Simulation summary

Q: What does r2SCAN give for F at a vacancy trap on the Ti sublattice of Al1 N1 Ti2 in P6$_3$/mmc, #194 (remark: not checked against measurements)?
A: The common logarithm of the vacancy content per matrix atom that puts half of the F in F–vacancy complexes at 100 °C is -14.0, the common logarithm of the vacancy content per matrix atom that puts half of the F in F–vacancy complexes at 400 °C is -8.0 and the common logarithm of the vacancy content per matrix atom that puts half of the F in F–vacancy complexes at 800 °C is -5.3.